Simulation summary

Within transition-state theory on HSE06-D3(BJ)//r2SCAN+rVV10, the reaction O-H* + Ru(EtCp)(NC4H4) → O-Ru(EtCp)* + pyrrole (Ru(EtCp)(NC4H4) = (ethylcyclopentadienyl)(pyrrolyl)ruthenium) on a-SiO2 (4.1 OH/nm²) (1.45 nm² supercell, gas pressure 10 Pa) (remark: r2SCAN+rVV10 missed its lab check on sticking probabilities; a lower path may exist; one patch of a glass that a learned potential made; the slab has a lower form) is found to have an activation energy for reaction out of the adsorbed state from the Arrhenius equation at 250 °C of 1.21 eV, a log10 of the rate constant from the adsorbed state in s⁻¹ at 250 °C of 1.0, a log10 of the reverse rate constant in s⁻¹ at 250 °C of 9.9 and a log10 of the reaction probability at 250 °C of -5.1.